Computed values

According to r²SCAN, the (321) twin boundary in θ-CuAl2 has a r_void,max (void center to nearest nucleus) of 2.05 Å.

According to HSE06, S on F's site in rutile MgF2 (space group P42/mnm) (remark: not checked against measurements) has a PL band width W(300 K) for hole capture by the -1 state of 0.86 eV.

At the r²SCAN level, a Ga atom (bonded to 4 O; 3.62 Å from the defect) at an O vacancy (charge +2; the missing O was bonded to 2 In, 1 Ga and 1 Zn; nearest metals Zn at 1.9 Å, In at 2.3 Å, In at 2.5 Å, Ga at 2.5 Å and Ga at 3.6 Å) in In-Ga-Zn oxide (amorphous, 10:1:1 metal atomic ratio) (remark: not checked against measurements; a learned potential made the glass; without the cell's charged background, about 0.2 eV higher per unit of positive charge; with the core hole its sign may differ) shows a Ga 1s binding energy shift without final-state effects, relative to the Ga average in the defect-free film of -0.12 eV and an initial-state contribution to the Ga 1s binding energy shift, referenced to the same atom with no defect present of 0.00 eV.

At the ωB97X-D3(BJ) level, the formation of RuH(C6H6)(CH3O) from Ru(C6H6) and CH3OH by gas-phase oxidative addition shows a length of the reacting O–H bond in the second reactant of 0.96 Å, a Mayer bond order in reactant 2 of the O–H bond involved in the reaction of 0.98 and a Hirshfeld charge of the oxygen atom in the second reactant of -0.26 e.

According to HISS, normal Al-O bond near the interface of a-HfO2 on a-Al2O3 (0.3 Å into the amorphous Al2O3 from interface 2, total charge 0, reaction: among the atoms of Al-O + H2, a step that breaks H-H and forms Hf-H, Hf-H and O-H) (remark: one path at one site in one model; a more direct path may be much lower; not checked against measurements) has a ΔETS vs. neutral site + H2(g) of 2.00 eV.

At the RPBE level, orthorhombic NiSi (nickel monosilicide) (space group Pnma) (MnP-type, b < a < c, uniaxial strain perpendicular to (100), transverse lattice vectors fixed) (remark: not well converged with the k-mesh, so an early peak may not be real) shows a true stress at 1.2% tensile strain of 2.97 GPa, a true stress at 3% tensile strain of 6.91 GPa, a true stress at 6% tensile strain of 12.4 GPa, a true stress at 9% tensile strain of 16.9 GPa, a true stress at 12% tensile strain of 20.2 GPa and a true stress at 15% tensile strain of 22.6 GPa.

According to r²SCAN, a Ga atom (bonded to 5 O; 3.68 Å from the defect) at interstitial H (charge -1; as H on metal; nearest metals In at 1.9 Å, In at 1.9 Å, Ga at 2.8 Å, Ga at 2.8 Å and Zn at 3.2 Å) in InGaZnO4 in the amorphous phase (remark: such values missed their lab check; a learned potential made the glass; usually not the lowest form at this charge; includes a lasting rearrangement of the glass) has a ⁷¹Ga quadrupolar coupling constant C_Q of -9.5 MHz and an EFG asymmetry parameter η of 0.33.

According to r²SCAN, Si-doped polar orthorhombic Hf0.5Zr0.5O2 (Pca2₁) with Si on 3.12% of cation sites (fully relaxed at zero stress, one Zr16Hf15SiO64 special quasirandom structure, uniform switching path that exchanges the polar and spacer layers) (remark: not checked against measurements) has an energy of the polarization-reversed state with respect to the starting state, for a fixed dopant arrangement of 1.0 meV per formula unit and a spontaneous polarization Ps (half the switched charge along c) of 48.0 μC/cm2.

According to a collision-limit estimate on ωB97M-V//PBE0-D3(BJ) with Lindemann falloff, the gas-phase reaction CH3CH2CH2CH3 → 2 C2H5 (remark: not checked against measurements) has a log10 of the upper-bound first-order rate constant (s⁻¹) at 300 °C under 100 Pa of N2 of -12.6.

At the RPBE ΔSCF on r²SCAN+rVV10 geometries level, a Cl atom (bonded to W) of intact adsorbed WOCl4 on bare RuAl(110) (coverage 1.00 per nm²) (remark: not checked against measurements; at best metastable, as a reacted form is lower; a charge-transfer final state, so the main line may lie higher) shows a BE(Cl 2p3/2) + Φ(adsorbate-free surface) − BE(Cl 2p3/2, Cl bonded to W in WOCl4 gas) of -3.33 eV.

According to transition-state theory on ωB97M-V//r²SCAN+rVV10 with a CCSD(T) cluster correction, the etch step (*Si)Si(OH)3 + H2O(g) + NH3(g) → *SiH + NH3(g) + Si(OH)4(g) (H2O breaking the last Si-Si back bond, with NH3 as the proton's relay; once the site has reacted with 2 H2O) on Si(100)-(2×1) surface with every surface dimer terminated by one H per atom (1.18 nm^2 surface supercell) (remark: r2SCAN+rVV10 missed its lab check on barriers) has a log10 k (k in s⁻¹) at 25 °C, starting from the adsorbed state of 0.1, a log10 k (k in s⁻¹) at 250 °C, starting from the adsorbed state of 5.0 and a log10 k (k in s⁻¹) at 600 °C, starting from the adsorbed state of 7.6.

According to r²SCAN ΔSCF on HSE06 geometries, an O atom (bonded to 2 Si at 1.60 to 1.64 Å with an angle of 149°; 3.0 Å from the defect's centre; 4.2 Å into the amorphous SiO2 from the interface) at interstitial H (charge -1; 4.5 Å into the amorphous SiO2 from the interface) in a stack of SiO2 on (001) silicon (model 3) (remark: atoms' shifts narrowly missed their lab check; one small model of the interface) has an O 1s chemical shift from the average binding energy in the bulk-like region of the amorphous SiO2 in the absence of the defect of -1.11 eV.

According to HSE06, wurtzite-structure Al0.67Sc0.33N with 4.17% of its cation sites occupied by Gd (unstressed, disorder represented by a single Al30Sc16Gd2N48 quasirandom cell) (remark: this method missed its lab check; 4f levels left out) has a calculated band-gap energy (counting any defect levels) of 4.45 eV.

At the PBEsol level, cubic BiPdSe (space group P2_13) (geometry optimized at the r²SCAN level) shows a ρ₀λ figure of merit in the constant-mean-free-path approximation of 25.1 ×10⁻¹⁶ Ω m².

According to DD-r²SCAN, N on Ge's site next to a vacancy of Ge in diamond-cubic Ge (space group Fd-3m) (net spin 1 μB at charge -2 and 0 μB at charge -3) (remark: depends on the cell's size) has a generalized coordinate change ΔQ, charge states -2/-3 of 2.52 amu^½ Å and a maximum ionic displacement between the -2 and -3 charge states of 0.12 Å.

According to ωB97M-V//ωB97X-D3(BJ), the gas-phase protolysis CoCp(CO)2 + N2H4 → Co(NH2NH)(CO)2 + CpH (remark: this method missed its lab check on transition metals' reaction enthalpies) has a ΔrH(298 K) of 111.9 kJ mol⁻¹, a Gibbs free energy of the products relative to the reactants at 100 °C and 1 bar of 108.3 kJ mol⁻¹, a Gibbs free energy of the products relative to the reactants at 200 °C and 1 bar of 107.1 kJ mol⁻¹, a Gibbs free energy of the products relative to the reactants at 300 °C and 1 bar of 105.8 kJ mol⁻¹ and a Gibbs free energy of the products relative to the reactants at 400 °C and 1 bar of 104.5 kJ mol⁻¹.